Computed values

Formula; Case; Method; Remark; ⁶⁷Zn quadrupole coupling constant (C_Q) [MHz]
amorphous InGaZnO4 (a-InGaZnO4); "Zn atom (bonded to 5 O; 3.84 Å from the defect) at an O vacancy (charge +2; the missing O was bonded to 3 In and 1 Ga; nearest metals Ga at 2.1 Å, In at 2.3 Å, In at 2.4 Å, In at 2.5 Å and Zn at 3.1 Å)"; HSE06 on r2SCAN geometries; "such values missed their lab check; a learned potential made the glass; includes a lasting rearrangement of the glass"; 25.5